Relaxed structures from a DFT study of F on O's site next to Y on Ge's site in GeO2 (P3121)

They can include metastable forms, forms that only their symmetry keeps from distorting, and reference structures, such as a clean host or a free molecule. Many lattices were held, and may come from another functional. Learned potentials proposed many of the starting structures, and made any amorphous part.

A supercell with the defect (1 F, 41 Ge, 83 O and 1 Y atoms, charge -1, net moment 1 μB), relaxed in HSE06:
126
Lattice="-2.4936 4.3191 -11.3491 12.4682 -4.3191 0 -9.9746 -8.6383 0" pbc="T T T"
Ge 3.846 -1.986 -11.344
Ge -3.61 2.258 -11.301
O -9.256 -4.7 -10.984
O 0.711 -4.651 -10.874
O -4.212 -4.738 -10.815
O 8.222 -0.518 -10.823
O -6.732 -0.43 -10.801
O -1.754 -0.384 -10.822
O 3.269 -0.435 -10.826
O -3.738 -7.363 -9.997
F 0.239 -7.241 -9.961
O 3.684 -3.062 -9.982
O -6.257 -3.044 -9.99
O -1.267 -2.944 -9.982
O -3.825 1.175 -9.955
O 1.262 1.343 -10.022
Ge -5.232 -4.337 -9.459
Ge -0.265 -4.275 -9.486
Ge 2.252 0.034 -9.488
Ge 7.261 -0.022 -9.463
Ge 4.714 -4.356 -9.444
Y -10.583 -4.222 -9.442
Ge -2.753 -0.087 -9.419
O -6.242 -5.656 -8.966
O -3.771 -1.433 -8.985
O 1.216 -1.261 -8.957
O 3.725 -5.683 -8.92
O -1.396 -5.438 -8.855
O 6.219 -1.297 -8.913
O -1.567 2.688 -8.849
O -1.731 -8.188 -8.104
O 0.766 -3.878 -8.13
O 5.692 -3.9 -8.072
O 3.247 0.405 -8.099
O -4.288 -3.949 -8.043
O -1.822 0.139 -7.956
O -9.238 -3.894 -7.881
Ge -6.131 -6.691 -7.571
Ge -1.121 -6.633 -7.622
Ge -3.613 -2.423 -7.56
Ge 6.332 -2.373 -7.551
Ge 1.353 -2.337 -7.594
Ge 3.902 -6.712 -7.49
Ge -1.234 1.726 -7.488
O 0.559 -6.839 -7.163
O 2.99 -2.57 -7.057
O -4.491 -6.912 -7.033
O -1.985 -2.697 -7.016
O 7.964 -2.631 -7.014
O -6.89 -2.512 -7.039
O 0.452 1.614 -7.039
O -1.935 -6.107 -6.172
O -7.029 -6.033 -6.236
O 3.042 -5.926 -6.166
O -4.405 -1.685 -6.188
O 0.491 -1.713 -6.211
O 5.48 -1.696 -6.189
O 10.481 -1.927 -6.05
Ge -8.668 -6.291 -5.713
Ge -3.592 -6.27 -5.686
Ge 1.391 -6.233 -5.732
Ge 6.422 -6.208 -5.661
Ge -1.142 -1.969 -5.676
Ge 3.836 -1.929 -5.677
Ge 8.811 -2.029 -5.612
O -4.132 -4.692 -5.19
O 0.72 -4.724 -5.186
O -1.728 -9.097 -5.135
O 3.217 -9.078 -5.145
O 5.796 -4.677 -5.139
O -1.756 -0.44 -5.126
O 3.213 -0.402 -5.146
O 1.196 -7.333 -4.392
O -8.787 -7.339 -4.32
O -3.739 -7.334 -4.313
O 8.627 -3.103 -4.251
O -6.183 -2.981 -4.309
O -1.25 -3.007 -4.279
O 3.718 -3.008 -4.314
Ge -2.727 -8.639 -3.783
Ge 2.205 -8.626 -3.809
Ge -5.165 -4.305 -3.839
Ge -0.231 -4.32 -3.784
Ge 4.76 -4.293 -3.79
Ge 2.226 0.027 -3.769
Ge 9.736 -4.344 -3.743
O -6.135 -5.682 -3.449
O -1.269 -5.612 -3.262
O 3.742 -5.608 -3.297
O 6.228 -1.307 -3.268
O 1.147 -9.882 -3.246
O 8.741 -5.665 -3.213
O 1.225 -1.285 -3.219
O -6.74 -8.161 -2.429
O -1.743 -8.218 -2.407
O 3.194 -8.176 -2.445
O -4.232 -3.947 -2.409
O 0.774 -3.912 -2.421
O 5.756 -3.907 -2.415
O 10.743 -3.88 -2.403
Ge -6.102 -6.611 -1.968
Ge 1.382 -10.968 -1.896
Ge -1.136 -6.676 -1.89
Ge 3.853 -6.664 -1.916
Ge -3.604 -2.425 -1.854
Ge 1.398 -2.38 -1.871
Ge 6.387 -2.375 -1.896
O 3.045 -11.124 -1.459
O -4.491 -6.918 -1.378
O 0.512 -6.89 -1.385
O 5.491 -6.9 -1.394
O 3.044 -2.643 -1.402
O 8.034 -2.6 -1.389
O -1.965 -2.681 -1.347
O -6.971 -5.675 -0.792
O 3.004 -5.982 -0.554
O -4.418 -10.378 -0.519
O 0.533 -10.351 -0.503
O 7.996 -6.105 -0.487
O -1.997 -6.035 -0.521
O 0.518 -1.774 -0.482
Ge 3.936 -10.49 -0.06
Ge -1.107 -10.593 0
Ge -3.639 -6.284 -0.001
Ge 1.372 -6.226 -0.02
Ge 3.879 -1.881 -0.047
